Relaxed structures from a DFT study of these cases:
- a Si dangling bond (backed by two O and one Si) with added S near the interface of SiO2 on Si(110)
- a Si dangling bond (backed by two O and one Si) near the interface of SiO2 on Si(110)

They can include metastable forms and reference structures, such as a clean host or a free molecule. Learned potentials proposed many of the starting structures, and made any amorphous part.

A periodic cell (H5O73SSi152, charge +1), relaxed in r2SCAN:
231
Lattice="10.8886 0 0 0 11.5491 0 -0.1241 0.8352 31.0585" pbc="T T T"
Si 1.516 4.095 0.521
Si 1.502 0.32 0.595
Si 7.928 2.157 0.614
Si 7.958 6.082 0.644
Si 2.861 6.042 0.676
Si 1.432 7.901 0.662
Si 2.723 9.868 0.692
Si 6.626 0.211 0.83
Si 2.91 2.202 0.754
Si 6.671 4.133 0.842
Si 8.073 9.93 0.798
Si 6.687 8.04 0.854
Si 9.5 2.199 2.423
Si 0.028 4.111 2.425
Si 9.52 6.042 2.447
Si 0.015 0.295 2.479
Si -0.002 7.956 2.548
Si 9.542 9.909 2.613
Si 4.064 6.044 2.695
Si 3.988 9.886 2.683
Si 5.343 0.248 2.759
Si 4.048 2.209 2.78
Si 5.397 4.118 2.774
Si 5.38 7.993 2.771
Si 8.182 2.19 4.438
Si 8.188 6.038 4.448
Si 1.29 0.282 4.492
Si 1.284 4.125 4.463
Si 1.297 7.963 4.527
Si 8.18 9.895 4.546
Si 6.813 0.269 4.57
Si 2.636 2.2 4.609
Si 6.832 4.122 4.59
Si 2.654 6.037 4.556
Si 6.823 7.971 4.594
Si 2.636 9.892 4.574
Si 10.853 0.266 6.444
Si 9.494 2.194 6.408
Si 10.848 4.117 6.417
Si 9.495 6.048 6.415
Si 5.424 0.27 6.477
Si 4.054 2.201 6.483
Si 5.433 4.116 6.484
Si 4.053 6.04 6.459
Si 5.421 7.963 6.489
Si 10.855 7.961 6.47
Si 4.051 9.898 6.464
Si 9.503 9.894 6.477
Si 8.137 2.187 8.35
Si 1.33 4.118 8.35
Si 8.134 6.042 8.345
Si 1.336 0.273 8.368
Si 6.772 0.267 8.4
Si 2.7 2.192 8.397
Si 6.777 4.119 8.405
Si 2.701 6.035 8.386
Si 1.344 7.967 8.389
Si 6.767 7.968 8.415
Si 2.703 9.89 8.402
Si 8.132 9.886 8.389
Si 4.054 2.191 10.316
Si 9.496 2.19 10.278
Si -0.03 4.114 10.278
Si 5.418 4.111 10.327
Si 4.057 6.041 10.312
Si 9.501 6.047 10.261
Si -0.018 7.964 10.323
Si 5.414 7.963 10.348
Si 4.056 9.892 10.333
Si 9.504 9.887 10.296
Si -0.024 11.808 10.3
Si 5.418 11.813 10.329
Si 2.684 2.185 12.221
Si 8.137 2.181 12.211
Si 1.331 4.118 12.207
Si 6.78 4.12 12.241
Si 2.7 6.035 12.237
Si 8.138 6.044 12.177
Si 8.149 9.884 12.216
Si 1.333 11.807 12.231
Si 6.779 11.8 12.247
Si 1.35 7.967 12.261
Si 6.777 7.974 12.273
Si 2.707 9.888 12.275
Si 4.066 2.174 14.114
Si 9.527 2.178 14.107
Si -0.03 4.114 14.125
Si 9.499 6.047 14.078
Si 4.082 6.059 14.143
Si 9.498 9.883 14.135
Si 5.413 4.096 14.168
Si -0.033 7.961 14.201
Si 5.42 7.979 14.225
Si 4.043 9.89 14.228
Si -0.018 11.797 14.16
Si 5.42 11.815 14.181
Si 8.077 6.04 15.924
Si 2.741 2.157 16.031
Si 1.435 4.099 15.973
Si 8.086 9.906 16.004
Si 8.243 2.186 16.053
Si 6.81 4.071 16.057
Si 2.713 6.047 16.058
Si 1.325 11.828 16.101
Si 6.795 11.856 16.098
Si 1.3 7.946 16.163
Si 6.726 7.982 16.202
Si 2.665 9.87 16.192
Si 9.46 5.88 17.764
Si 0.179 4.191 17.901
Si 9.376 10.03 17.925
Si 4.064 2.178 17.965
Si 9.651 2.309 17.982
Si 5.468 4.045 17.999
Si 4.095 5.948 17.957
Si 5.42 11.821 18.023
Si -0.011 11.812 18.055
Si 5.309 7.925 18.179
Si 10.511 7.96 18.157
Si 4.014 9.962 18.158
O 8.384 5.368 18.9
O 8.325 10.321 19.147
H 3.164 2.206 19.158
O 8.606 2.673 19.208
O 0.989 4.404 19.331
O 3.212 5.824 19.333
O 6.305 3.943 19.427
O 0.879 11.557 19.415
O 6.223 11.812 19.461
O 6.073 7.649 19.628
O 3.184 10.311 19.553
Si 7.897 4.054 19.703
Si 2.007 5.281 20.24
Si 7.329 10.929 20.25
S 9.413 7.79 20.329
Si 0.549 7.906 20.336
Si 1.842 10.688 20.388
O 1.314 6.601 20.879
O 1.218 9.264 20.853
Si 6.091 8.201 21.149
O 6.662 9.714 21.086
O 8.3 4.241 21.23
O 8.069 11.913 21.29
O 2.527 4.39 21.457
O 2.003 11.518 21.744
O 4.601 8.264 21.799
O 6.926 7.219 22.156
O 4.997 4.013 22.383
O 3.221 2.067 22.477
Si 3.418 3.666 22.565
Si 8.749 4.643 22.713
Si 7.732 0.854 22.795
O 6.656 2.05 22.807
O 9.186 6.206 22.856
Si 2.131 0.993 22.99
O 9.99 3.742 23.189
Si 8.067 7.29 23.327
O 0.765 1.752 23.415
Si 6.124 3.442 23.411
Si 4.42 8.363 23.41
O 9.095 1.28 23.52
O 8.386 8.882 23.488
O 7.409 4.404 23.606
O 7.041 11.201 23.588
O 3.147 9.265 23.784
Si 10.246 2.323 23.936
O 4.135 6.878 24.015
O 5.778 8.992 24.047
O 2.971 4.081 24.073
Si 7.203 9.747 24.224
O 2.655 11.755 24.301
H 0.297 9.217 24.704
O 0.737 10.068 24.652
Si 2.337 10.244 24.791
O 5.38 3.302 24.855
O 7.793 6.863 24.883
Si 3.926 3.818 25.368
O 10.134 2.566 25.543
Si 3.623 6.71 25.549
O 2.017 6.968 25.644
O 7.553 9.95 25.788
O 10.292 7.17 25.906
O 9.078 4.898 26.134
O 4.021 5.25 26.126
Si 8.812 6.491 26.091
H 6.642 0.74 26.311
O 3.284 2.689 26.312
O 2.826 9.999 26.321
O 4.383 7.861 26.381
Si 9.469 3.445 26.729
Si 0.808 7.03 26.712
Si 6.735 10.919 26.814
O 5.269 10.31 27.015
Si 4.053 9.279 27.088
O 8.131 2.802 27.393
O 8.159 7.051 27.455
O 1.377 1.296 27.563
Si 2.653 2.27 27.725
O 0.878 5.738 27.653
O 1.002 8.287 27.696
O 10.479 3.567 27.994
O 7.462 10.896 28.26
O 9.862 12.03 28.339
O 2.177 3.613 28.506
O 9.672 9.429 28.501
O 3.735 1.468 28.63
Si 0.795 4.449 28.597
O 3.832 8.878 28.646
O 7.375 4.951 28.712
Si 0.54 12.118 28.735
O 5.931 2.829 28.846
Si 7.452 3.352 28.758
Si 7.418 6.55 28.789
O 5.909 7.139 28.869
Si 0.345 9.175 28.852
O 1.105 10.607 28.922
Si 8.926 10.816 28.883
Si 4.753 7.982 29.635
Si 4.806 2.048 29.688
O 8.3 2.908 30.084
O 0.554 4.864 30.146
O 8.293 6.98 30.1
O 0.674 1.332 30.164
O 0.459 8.505 30.32
O 3.768 6.976 30.442
O 8.863 10.899 30.496
O 5.524 0.883 30.55
H 3.546 10.707 30.613
O 4.016 3.033 30.704
O 5.504 8.99 30.652
H 5.589 5.03 30.77

A periodic cell (H5O73SSi152, net moment 1 μB), relaxed in r2SCAN:
231
Lattice="10.8886 0 0 0 11.5491 0 -0.1241 0.8352 31.0585" pbc="T T T"
Si 1.516 4.092 0.527
Si 1.503 0.314 0.604
Si 7.928 2.155 0.621
Si 7.96 6.079 0.646
Si 2.86 6.039 0.681
Si 1.435 7.896 0.666
Si 2.724 9.866 0.697
Si 6.628 0.208 0.832
Si 2.907 2.199 0.759
Si 6.674 4.129 0.846
Si 8.072 9.927 0.804
Si 6.689 8.035 0.857
Si 9.503 2.196 2.428
Si 0.028 4.112 2.429
Si 9.522 6.039 2.449
Si 0.015 0.296 2.485
Si -0.002 7.956 2.549
Si 9.544 9.906 2.616
Si 4.068 6.04 2.698
Si 3.992 9.883 2.687
Si 5.345 0.249 2.761
Si 4.051 2.206 2.782
Si 5.399 4.118 2.777
Si 5.381 7.993 2.772
Si 8.184 2.194 4.444
Si 1.294 0.281 4.499
Si 1.288 4.125 4.468
Si 8.188 6.041 4.452
Si 1.3 7.963 4.529
Si 8.181 9.898 4.548
Si 6.817 0.269 4.573
Si 2.637 2.204 4.611
Si 6.835 4.12 4.592
Si 2.654 6.042 4.557
Si 6.828 7.969 4.594
Si 2.637 9.897 4.575
Si 10.855 0.274 6.447
Si 9.498 2.195 6.413
Si 10.849 4.125 6.418
Si 9.497 6.05 6.42
Si 5.426 0.276 6.477
Si 4.058 2.203 6.485
Si 5.434 4.122 6.485
Si 4.058 6.042 6.458
Si 5.424 7.969 6.487
Si 10.856 7.968 6.468
Si 4.056 9.899 6.466
Si 9.507 9.897 6.479
Si 1.335 4.123 8.347
Si 8.134 6.052 8.35
Si 1.343 0.275 8.37
Si 6.775 0.274 8.402
Si 2.701 2.201 8.397
Si 8.138 2.198 8.35
Si 6.78 4.124 8.406
Si 2.704 6.045 8.383
Si 1.348 7.971 8.386
Si 6.771 7.973 8.415
Si 2.706 9.899 8.4
Si 8.133 9.897 8.387
Si 4.057 2.2 10.317
Si 9.502 2.197 10.275
Si -0.028 4.127 10.273
Si 5.419 4.124 10.325
Si 4.061 6.049 10.31
Si 9.503 6.055 10.267
Si -0.015 7.974 10.316
Si 5.417 7.976 10.344
Si 4.059 9.899 10.335
Si 9.509 9.895 10.292
Si -0.021 11.821 10.298
Si 5.417 11.824 10.327
Si 2.686 2.2 12.222
Si 8.141 2.195 12.205
Si 1.335 4.133 12.199
Si 6.784 4.128 12.24
Si 2.704 6.051 12.231
Si 8.14 6.058 12.187
Si 8.151 9.897 12.207
Si 1.337 11.817 12.232
Si 6.784 11.814 12.244
Si 1.348 7.978 12.256
Si 6.78 7.984 12.271
Si 2.708 9.902 12.272
Si 4.071 2.186 14.116
Si 9.532 2.193 14.1
Si -0.029 4.131 14.114
Si 4.079 6.07 14.146
Si 9.5 6.064 14.095
Si 9.503 9.893 14.123
Si 5.417 4.113 14.164
Si -0.024 7.977 14.188
Si 5.42 7.992 14.217
Si 4.045 9.904 14.229
Si -0.017 11.812 14.159
Si 5.427 11.829 14.178
Si 2.737 2.174 16.029
Si 8.248 2.199 16.047
Si 1.435 4.117 15.956
Si 2.701 6.074 16.047
Si 8.093 6.056 15.963
Si 8.091 9.908 15.989
Si 6.816 4.089 16.057
Si 1.322 11.84 16.108
Si 6.811 11.867 16.089
Si 1.277 7.977 16.174
Si 6.725 7.989 16.193
Si 2.667 9.891 16.181
Si 9.487 5.912 17.809
Si 0.174 4.186 17.878
Si 9.364 10.013 17.918
Si 4.072 2.2 17.956
Si 9.655 2.306 17.976
Si 5.464 4.08 17.992
Si 4.071 5.973 17.952
Si 5.432 11.848 18.008
Si 10.573 7.976 18.115
Si 4.029 9.992 18.138
Si -0.024 11.794 18.063
Si 5.303 7.941 18.168
O 8.464 5.419 19.005
O 8.256 10.344 19.084
H 3.183 2.21 19.158
O 8.601 2.695 19.19
O 1.018 4.351 19.3
O 3.18 5.872 19.332
O 6.323 4.005 19.409
O 0.861 11.502 19.424
O 3.233 10.391 19.54
O 6.194 11.842 19.474
O 6.059 7.65 19.622
Si 7.912 4.075 19.709
Si 1.983 5.273 20.219
Si 7.303 10.935 20.231
Si 0.532 7.907 20.322
Si 1.869 10.665 20.378
S 9.408 8.035 20.48
O 1.365 9.19 20.816
O 1.209 6.542 20.857
Si 6.081 8.202 21.139
O 6.642 9.72 21.074
O 8.268 4.181 21.259
O 8.063 11.901 21.28
O 2.536 4.398 21.439
O 1.985 11.492 21.748
O 4.593 8.267 21.798
O 6.906 7.218 22.157
O 4.992 3.993 22.382
O 3.198 2.06 22.456
Si 3.408 3.658 22.548
Si 8.733 4.614 22.726
Si 7.725 0.836 22.785
O 6.639 2.022 22.81
O 9.164 6.177 22.852
Si 2.12 0.978 22.98
O 9.986 3.728 23.204
Si 8.058 7.275 23.316
O 0.755 1.73 23.421
Si 6.112 3.417 23.413
Si 4.414 8.357 23.407
O 9.084 1.269 23.517
O 8.381 8.864 23.496
O 7.4 4.37 23.631
O 7.041 11.182 23.584
O 3.142 9.256 23.79
Si 10.237 2.305 23.941
O 4.127 6.871 24.01
O 2.959 4.069 24.059
O 5.769 8.984 24.055
Si 7.199 9.731 24.225
O 2.659 11.752 24.296
H 0.302 9.213 24.671
O 0.736 10.069 24.66
Si 2.338 10.242 24.792
O 5.36 3.277 24.853
O 7.785 6.846 24.877
Si 3.908 3.805 25.357
O 10.124 2.546 25.549
Si 3.612 6.701 25.542
O 2.006 6.959 25.638
O 7.552 9.94 25.789
O 10.282 7.16 25.903
O 9.076 4.886 26.133
O 4.007 5.238 26.114
Si 8.803 6.479 26.085
H 6.636 0.726 26.311
O 3.261 2.682 26.305
O 2.828 9.998 26.322
O 4.37 7.849 26.38
Si 9.464 3.434 26.731
Si 0.799 7.023 26.71
Si 6.734 10.907 26.815
O 5.271 10.292 27.016
Si 4.049 9.268 27.09
O 8.127 2.793 27.397
O 8.152 7.042 27.449
O 1.372 1.29 27.569
Si 2.647 2.266 27.727
O 0.87 5.732 27.651
O 0.997 8.281 27.692
O 10.476 3.561 27.995
O 7.462 10.888 28.26
O 9.86 12.023 28.344
O 2.173 3.611 28.504
O 9.671 9.422 28.499
O 3.736 1.468 28.624
Si 0.791 4.445 28.601
O 3.83 8.868 28.647
O 7.375 4.945 28.707
Si 0.538 12.111 28.743
O 5.926 2.828 28.846
Si 7.449 3.346 28.763
Si 7.416 6.544 28.79
O 5.906 7.133 28.867
Si 0.344 9.168 28.854
O 1.104 10.6 28.917
Si 8.925 10.807 28.888
Si 4.753 7.975 29.639
Si 4.803 2.046 29.691
O 8.299 2.903 30.085
O 0.552 4.863 30.147
O 8.294 6.973 30.097
O 0.673 1.324 30.169
O 0.461 8.5 30.319
O 3.769 6.969 30.444
O 5.524 0.882 30.55
O 8.863 10.887 30.498
O 5.508 8.986 30.649
H 3.542 10.701 30.614
O 4.008 3.03 30.701
H 5.594 5.027 30.772

A periodic cell (H5O73SSi152, charge +1, net moment 2 μB), relaxed in r2SCAN:
231
Lattice="10.8886 0 0 0 11.5491 0 -0.1241 0.8352 31.0585" pbc="T T T"
Si 1.517 4.09 0.517
Si 1.506 0.313 0.593
Si 7.933 2.151 0.612
Si 7.963 6.077 0.639
Si 2.865 6.035 0.674
Si 1.437 7.895 0.657
Si 2.729 9.862 0.688
Si 6.628 0.206 0.826
Si 2.913 2.197 0.751
Si 6.676 4.128 0.84
Si 8.077 9.926 0.795
Si 6.691 8.035 0.851
Si 9.505 2.195 2.421
Si 0.033 4.107 2.422
Si 9.524 6.038 2.445
Si 0.021 0.291 2.479
Si 0.003 7.952 2.544
Si 9.546 9.906 2.61
Si 4.07 6.04 2.692
Si 3.992 9.882 2.68
Si 5.348 0.244 2.757
Si 4.051 2.205 2.777
Si 5.404 4.112 2.772
Si 5.386 7.989 2.769
Si 8.188 2.187 4.436
Si 8.193 6.036 4.446
Si 1.296 0.28 4.493
Si 1.289 4.124 4.46
Si 1.301 7.963 4.525
Si 8.186 9.893 4.543
Si 6.817 0.268 4.57
Si 2.642 2.198 4.607
Si 6.836 4.12 4.589
Si 2.659 6.035 4.552
Si 6.829 7.969 4.593
Si 2.643 9.89 4.572
Si 10.86 0.266 6.443
Si 9.499 2.195 6.408
Si 10.854 4.117 6.413
Si 9.498 6.049 6.416
Si 5.43 0.269 6.476
Si 4.059 2.202 6.483
Si 5.438 4.115 6.483
Si 4.058 6.041 6.456
Si 5.429 7.962 6.486
Si 10.86 7.961 6.466
Si 4.056 9.898 6.466
Si 9.507 9.896 6.477
Si 8.143 2.189 8.348
Si 1.334 4.123 8.345
Si 8.139 6.044 8.347
Si 1.341 0.275 8.37
Si 6.775 0.273 8.403
Si 2.704 2.194 8.397
Si 6.78 4.123 8.405
Si 2.707 6.038 8.382
Si 1.345 7.971 8.388
Si 6.771 7.972 8.416
Si 2.709 9.891 8.401
Si 8.138 9.888 8.387
Si 4.056 2.199 10.318
Si 9.502 2.196 10.277
Si -0.024 4.119 10.274
Si 5.423 4.116 10.327
Si 4.059 6.048 10.312
Si 9.502 6.054 10.269
Si -0.012 7.967 10.32
Si 5.42 7.968 10.346
Si 4.056 9.898 10.341
Si 9.507 9.895 10.297
Si -0.018 11.813 10.301
Si 5.421 11.816 10.33
Si 2.688 2.191 12.227
Si 8.143 2.189 12.208
Si 1.335 4.131 12.202
Si 6.782 4.127 12.244
Si 2.706 6.045 12.234
Si 8.141 6.051 12.188
Si 8.152 9.891 12.212
Si 1.335 11.816 12.237
Si 1.344 7.977 12.265
Si 6.777 7.984 12.276
Si 2.709 9.895 12.279
Si 6.78 11.814 12.251
Si 4.068 2.185 14.124
Si 9.529 2.192 14.105
Si -0.028 4.126 14.118
Si 9.497 6.063 14.098
Si 9.501 9.892 14.131
Si 5.417 4.107 14.17
Si 4.076 6.068 14.151
Si -0.024 7.971 14.197
Si 5.419 7.986 14.222
Si 4.04 9.902 14.24
Si -0.018 11.808 14.166
Si 5.427 11.822 14.187
Si 2.733 2.171 16.037
Si 1.432 4.119 15.961
Si 8.089 6.051 15.961
Si 8.089 9.903 15.994
Si 8.248 2.196 16.052
Si 6.81 4.086 16.064
Si 2.701 6.072 16.052
Si 1.318 11.839 16.115
Si 6.81 11.867 16.097
Si 1.27 7.976 16.191
Si 6.722 7.988 16.198
Si 2.664 9.888 16.191
Si 9.479 5.909 17.81
Si 0.171 4.185 17.886
Si 9.359 10.015 17.925
Si 4.066 2.197 17.965
Si 9.653 2.305 17.985
Si 5.459 4.076 18.003
Si 4.069 5.972 17.959
Si 5.431 11.846 18.016
Si 10.557 7.973 18.128
Si 4.028 9.991 18.146
Si -0.026 11.793 18.072
Si 5.303 7.939 18.175
O 8.449 5.414 18.995
O 8.252 10.343 19.088
H 3.175 2.202 19.165
O 8.592 2.693 19.19
O 1.015 4.356 19.303
O 3.172 5.877 19.331
O 6.317 4.001 19.418
O 0.863 11.5 19.425
O 3.232 10.387 19.545
O 6.195 11.845 19.476
O 6.061 7.652 19.624
Si 7.907 4.074 19.716
Si 1.985 5.27 20.227
Si 7.303 10.938 20.238
Si 0.537 7.904 20.343
Si 1.871 10.668 20.387
S 9.411 8.017 20.46
O 1.36 9.193 20.823
O 1.213 6.539 20.869
Si 6.079 8.204 21.144
O 6.64 9.721 21.075
O 8.281 4.187 21.258
O 8.068 11.903 21.279
O 2.543 4.389 21.436
O 4.59 8.266 21.797
O 1.987 11.497 21.75
O 6.911 7.22 22.154
O 4.999 3.997 22.382
O 3.211 2.057 22.459
Si 3.418 3.656 22.551
Si 8.741 4.621 22.728
Si 7.733 0.843 22.787
O 6.649 2.03 22.807
O 9.168 6.186 22.849
Si 2.128 0.982 22.986
O 9.993 3.736 23.205
Si 8.058 7.278 23.319
O 0.765 1.741 23.419
Si 6.12 3.422 23.414
Si 4.413 8.36 23.408
O 9.095 1.273 23.511
O 8.381 8.868 23.493
O 7.406 4.378 23.629
O 7.048 11.189 23.584
O 3.139 9.257 23.79
Si 10.245 2.311 23.939
O 4.132 6.874 24.012
O 5.769 8.99 24.049
O 2.966 4.07 24.06
Si 7.2 9.737 24.224
O 2.661 11.752 24.3
H 0.297 9.219 24.682
O 0.735 10.073 24.661
Si 2.336 10.243 24.794
O 5.368 3.28 24.853
O 7.787 6.848 24.878
Si 3.915 3.808 25.357
O 10.131 2.547 25.547
Si 3.618 6.702 25.543
O 2.012 6.959 25.638
O 7.549 9.942 25.789
O 10.287 7.161 25.902
O 9.079 4.887 26.132
O 4.013 5.24 26.116
Si 8.808 6.48 26.083
H 6.635 0.73 26.314
O 3.268 2.684 26.306
O 2.826 9.997 26.323
O 4.375 7.85 26.382
Si 9.469 3.435 26.726
Si 0.804 7.022 26.706
Si 6.732 10.909 26.815
O 5.269 10.296 27.023
Si 4.049 9.27 27.089
O 8.131 2.794 27.393
O 8.158 7.042 27.449
O 1.377 1.288 27.565
Si 2.65 2.265 27.723
O 0.875 5.732 27.651
O 1 8.279 27.691
O 10.478 3.559 27.994
O 7.462 10.889 28.261
O 9.862 12.022 28.338
O 2.175 3.606 28.508
O 9.671 9.42 28.501
O 3.737 1.466 28.626
Si 0.794 4.443 28.595
O 3.829 8.867 28.648
O 7.38 4.945 28.716
Si 0.54 12.109 28.735
O 5.934 2.825 28.847
Si 7.455 3.346 28.757
Si 7.421 6.544 28.786
Si 0.345 9.166 28.849
O 5.912 7.133 28.869
O 1.104 10.599 28.923
Si 8.927 10.808 28.881
Si 4.755 7.974 29.633
Si 4.808 2.043 29.685
O 8.305 2.901 30.083
O 0.553 4.859 30.145
O 8.298 6.977 30.096
O 0.672 1.323 30.166
O 0.462 8.495 30.317
O 3.774 6.965 30.442
O 5.524 0.878 30.549
O 8.867 10.892 30.494
H 3.552 10.702 30.61
O 4.019 3.029 30.702
O 5.505 8.982 30.651
H 5.591 5.023 30.769

A periodic cell (H5O73SSi152, net moment 1 μB), relaxed in r2SCAN:
231
Lattice="10.8886 0 0 0 11.5491 0 -0.1241 0.8352 31.0585" pbc="T T T"
Si 1.514 4.072 0.532
Si 7.976 6.085 0.545
Si 1.502 0.313 0.598
Si 7.942 2.154 0.601
Si 2.859 6.02 0.672
Si 1.433 7.888 0.655
Si 2.723 9.858 0.673
Si 6.64 0.206 0.827
Si 2.922 2.188 0.753
Si 6.691 4.135 0.804
Si 6.68 8.026 0.797
Si 8.076 9.916 0.79
Si 9.507 2.192 2.418
Si 0.03 4.108 2.427
Si 9.516 6.039 2.401
Si 0.02 0.286 2.482
Si 0.007 7.944 2.547
Si 9.546 9.896 2.609
Si 5.418 4.121 2.747
Si 4.067 6.039 2.69
Si 5.394 7.983 2.738
Si 3.997 9.879 2.663
Si 5.354 0.242 2.754
Si 4.066 2.208 2.773
Si 8.188 2.189 4.431
Si 8.197 6.039 4.423
Si 1.303 0.279 4.489
Si 1.29 4.127 4.461
Si 1.304 7.961 4.528
Si 8.188 9.891 4.544
Si 6.821 0.267 4.567
Si 2.647 2.203 4.6
Si 6.839 4.124 4.575
Si 2.664 6.037 4.554
Si 6.829 7.968 4.573
Si 2.649 9.888 4.561
Si -0.024 0.271 6.439
Si 9.502 2.198 6.401
Si 10.856 4.123 6.411
Si 9.499 6.054 6.405
Si 5.431 0.272 6.47
Si 4.061 2.206 6.479
Si 5.442 4.121 6.472
Si 4.062 6.045 6.457
Si -0.024 7.965 6.47
Si 5.434 7.966 6.473
Si 4.058 9.899 6.46
Si 9.511 9.899 6.479
Si 8.145 2.196 8.34
Si 1.336 4.13 8.344
Si 8.143 6.051 8.345
Si 1.345 0.279 8.367
Si 6.777 0.277 8.396
Si 2.708 2.202 8.396
Si 6.783 4.129 8.397
Si 2.711 6.046 8.384
Si 1.345 7.976 8.396
Si 6.775 7.978 8.407
Si 2.712 9.896 8.399
Si 8.143 9.895 8.393
Si 4.059 2.207 10.319
Si 9.503 2.204 10.269
Si -0.022 4.129 10.271
Si 5.427 4.127 10.32
Si 4.063 6.059 10.315
Si 9.502 6.063 10.278
Si -0.009 7.975 10.333
Si 5.427 7.977 10.339
Si 4.057 9.904 10.342
Si 9.508 9.901 10.311
Si -0.016 11.82 10.296
Si 5.423 11.822 10.321
Si 2.689 2.2 12.228
Si 8.142 2.2 12.197
Si 1.34 4.146 12.196
Si 6.784 4.14 12.239
Si 2.71 6.06 12.237
Si 8.149 6.063 12.21
Si 8.159 9.897 12.238
Si 1.336 11.821 12.231
Si 6.782 11.819 12.239
Si 1.338 7.985 12.287
Si 6.778 7.993 12.275
Si 2.709 9.9 12.283
Si 4.067 2.194 14.128
Si 9.544 2.21 14.08
Si -0.016 4.143 14.111
Si 9.502 6.081 14.136
Si 5.41 4.123 14.157
Si 4.066 6.084 14.165
Si -0.002 7.983 14.241
Si 5.417 7.997 14.214
Si 9.503 9.892 14.171
Si -0.017 11.813 14.158
Si 5.422 11.821 14.164
Si 4.027 9.908 14.254
Si 8.257 2.215 16.013
Si 1.439 4.13 15.956
Si 6.806 4.101 16.042
Si 8.085 6.063 16.008
Si 6.848 11.881 16.031
Si 2.74 2.174 16.05
Si 2.692 6.093 16.07
Si 8.1 9.895 16.056
Si 1.312 11.846 16.104
Si 6.698 7.998 16.197
Si 2.671 9.902 16.227
Si 1.247 7.987 16.276
Si 0.159 4.179 17.866
Si 9.472 5.928 17.875
Si 4.106 2.203 17.961
Si 9.641 2.304 17.95
Si 5.449 4.114 17.97
Si 4.035 5.996 17.992
Si 9.379 9.956 18.009
Si 5.54 11.89 17.96
Si -0.039 11.781 18.054
Si 10.62 7.945 18.188
Si 5.287 7.966 18.184
Si 4.098 10.075 18.152
O 8.57 2.715 19.128
O 8.544 5.447 19.147
H 3.236 2.184 19.172
O 1.021 4.296 19.27
O 8.4 10.172 19.303
O 6.438 11.898 19.333
O 6.328 4.07 19.359
O 3.149 5.842 19.361
O 0.916 11.518 19.361
O 3.391 10.661 19.533
O 6.132 7.685 19.568
Si 7.903 4.073 19.733
Si 1.926 5.246 20.231
Si 1.948 10.669 20.292
Si 7.351 10.931 20.27
O 1.656 9.087 20.383
Si 0.487 7.953 20.459
O 1.081 6.485 20.806
O 6.459 9.812 21.006
Si 6.153 8.222 21.107
O 8.157 4.028 21.287
O 8.034 11.866 21.385
O 2.448 4.376 21.465
O 1.893 11.379 21.729
O 4.673 8.098 21.78
S 10.07 8.731 21.857
O 7.181 7.376 21.995
O 3.058 2.009 22.437
O 4.891 3.939 22.372
Si 3.314 3.602 22.564
O 9.238 6.062 22.629
Si 8.653 4.584 22.719
O 6.634 2.074 22.779
Si 7.613 0.807 22.876
Si 2.017 0.885 22.958
Si 8.484 7.514 23.032
O 9.831 3.595 23.22
O 0.629 1.596 23.399
Si 6.059 3.437 23.395
Si 4.381 8.269 23.364
O 8.229 9.106 23.546
O 7.294 4.449 23.619
O 3.056 9.143 23.64
O 8.957 1.141 23.694
O 6.747 11.257 23.653
H 0.268 9.474 23.942
Si 10.137 2.203 23.972
O 4.13 6.8 24.022
O 2.901 4.005 24.088
O 5.626 8.982 24.1
O 2.582 11.631 24.243
Si 7.008 9.795 24.284
O 8.159 6.965 24.624
O 0.712 9.778 24.749
Si 2.291 10.096 24.71
O 5.321 3.231 24.837
Si 3.886 3.766 25.363
O 10.149 2.507 25.576
Si 3.677 6.666 25.572
O 2.09 6.957 25.712
O 7.36 10.02 25.85
Si 8.875 6.488 25.961
O 10.379 7.087 26.006
O 9.052 4.869 26.054
O 4.037 5.188 26.13
O 2.841 9.889 26.228
O 3.248 2.655 26.335
O 4.467 7.811 26.393
H 6.459 0.801 26.476
Si 9.472 3.454 26.697
Si 0.886 7.034 26.774
Si 6.604 10.964 26.918
Si 4.024 9.21 27.087
O 5.166 10.32 27.206
O 8.071 7.002 27.293
O 8.151 2.793 27.391
O 1.365 1.269 27.595
O 1.031 8.309 27.744
Si 2.641 2.24 27.752
O 1.029 5.775 27.766
O 10.485 3.638 27.958
O 7.424 10.919 28.321
O 9.84 12.03 28.351
O 9.649 9.424 28.499
O 3.739 1.446 28.647
O 2.168 3.563 28.566
Si 0.815 4.45 28.62
O 3.744 8.758 28.633
Si 7.466 3.343 28.744
O 7.383 4.94 28.702
Si 7.415 6.542 28.682
O 5.899 7.11 28.84
Si 0.511 12.113 28.762
O 5.946 2.813 28.853
Si 0.319 9.173 28.872
Si 8.906 10.812 28.887
O 1.071 10.608 28.983
Si 4.734 7.929 29.609
Si 4.817 2.034 29.689
O 8.297 6.996 29.998
O 8.316 2.902 30.076
O 0.64 1.339 30.188
O 0.528 4.816 30.181
O 0.409 8.5 30.348
O 3.799 6.913 30.468
O 8.887 10.887 30.507
O 5.531 0.87 30.558
O 5.48 8.969 30.609
H 3.546 10.698 30.595
O 4.034 3.02 30.713
H 5.593 4.995 30.747
